PBE predicts that tetragonal Hg$_{4}$MgSeTe$_{4}$ (I$\bar{4}$) (-0.75% uniaxial strain along [110]) has a c-axis length of 6.571 Å, a volumetric mass density of 6.730 g/cc, a ⟨d$_{NN}$⟩ of 2.774 Å, a minimum distance from Mg to its nearest neighbors of 2.812 Å, a longest Mg–neighbour distance in the first coordination sphere of 2.814 Å and a mean strain normal to the load axis of 0.287 %. PBE predicts that tetragonal EuFe$_{2}$PAs (I4mm) (-1.6% uniaxial strain along [100]) has a c-axis length of 10.84 Å, a volumetric mass density of 7.624 g/cc, a ⟨d$_{NN}$⟩ of 2.398 Å, a minimum distance from Eu to its nearest neighbors of 3.132 Å, a longest Eu–neighbour distance in the first coordination sphere of 3.886 Å and a mean strain normal to the load axis of 0.763 %. PBEsol predicts that corundum V2O3 (R-3c) (-3% biaxial strain in the (10-10) plane) has a c-axis length of 13.82 Å, a volumetric mass density of 5.430 g/cc, a ⟨d$_{NN}$⟩ of 1.921 Å, a minimum distance from V to its nearest neighbors of 1.919 Å, a longest V–neighbour distance in the first coordination sphere of 2.012 Å and a strain perpendicular to the (10$\bar{1}$0) plane of 3.671 %. In experiments on unstrained V2O3 (corundum, R-3c), the density is 4.87 g/cm³ (given as specific gravity). In experiments on unstrained V2O3 (karelianite, R-3c), a = 4.99, c = 13.98 Å. PBE+D3(BJ) gives hexagonal TaWSe$_{4}$ (tantalum tungsten selenide) (P$\bar{6}$m2) (-1% uniaxial strain along [11-20]) a c-axis length of 12.71 Å, a volumetric mass density of 9.205 g/cc, a ⟨d$_{NN}$⟩ of 2.560 Å, a minimum distance from Se to its nearest neighbors of 2.544 Å, a longest Se–neighbour distance in the first coordination sphere of 2.584 Å and a mean strain normal to the load axis of 0.184 %. When unstrained W0.50Ta0.50Se2 (alloy, CdCl2 type, R-3m) is measured, the density is 8.999 g/cm³ (powder, X-ray density). PBE gives rhombohedral Al$_{4}$HfZrC$_{5}$ (aluminum hafnium zirconium carbide) (R3m) (+0.75% uniaxial strain along [11-20]) a c-axis length of 41.01 Å, a volumetric mass density of 5.471 g/cc, a ⟨d$_{NN}$⟩ of 2.091 Å, a minimum distance from C to its nearest neighbors of 1.949 Å, a longest C–neighbour distance in the first coordination sphere of 2.391 Å and a mean strain normal to the load axis of -0.166 %. PBE gives tetragonal Pt$_{5}$InAs (platinum indium arsenide) (P4/mmm) (+3% biaxial strain in the (100) plane) a c-axis length of 7.369 Å, a volumetric mass density of 16.10 g/cc, a ⟨d$_{NN}$⟩ of 2.643 Å, a minimum distance from As to its nearest neighbors of 2.520 Å, a longest As–neighbour distance in the first coordination sphere of 2.611 Å and a strain perpendicular to the (100) plane of -3.899 %. Experimentally, unstrained Pt5InAs (tetragonal, P4/mmm) has a = 3.997, c = 7.055 Å. PBEsol predicts that MoTiSr2O6 (I4/m) ((110)-plane biaxial strain: -1%) has a c-axis length of 7.764 Å, a volumetric mass density of 5.804 g/cc, a ⟨d$_{NN}$⟩ of 2.099 Å, a minimum distance from Mo to its nearest neighbors of 1.946 Å, a longest Mo–neighbour distance in the first coordination sphere of 1.971 Å and a strain perpendicular to the (110) plane of 0.549 %. r2SCAN+D3(BJ) gives hexagonal TaNbW$_{2}$Se$_{8}$ (tantalum niobium tungsten selenide) (P$\bar{6}$m2) (-1.5% uniaxial strain along [11-20]) a c-axis length of 25.95 Å, a volumetric mass density of 8.349 g/cc, a ⟨d$_{NN}$⟩ of 2.553 Å, a minimum distance from Se to its nearest neighbors of 2.537 Å, a longest Se–neighbour distance in the first coordination sphere of 2.582 Å and a mean strain normal to the load axis of 0.292 %.